1. CmCoH6 in #166: r2SCAN meta-GGA occupation n_1s per H atom 1.1, mean energy of the filled hydrogen 1s states measured from the valence band edge -3.94 eV
2. Sr2LaTa3O11 in #71: r2SCAN shifted to the HSE06 gap index of refraction along a at a wavelength of 589 nm 2.04, RI at 589 nm (along b) 2.07, index of refraction for c-polarized light (589 nm) 2.03
3. C6H18Si2Te in C2/c: HSE06 hybrid DFT calculated lowest direct bandgap 5.13 eV, calculated band gap including spin-orbit coupling 4.89 eV, calculated Eg^dir (with SOC) 5.08 eV
4. Ba3RuN3 in P63/m: r2SCAN meta-GGA largest sphere-integrated spin magnetisation 0.65 μ_B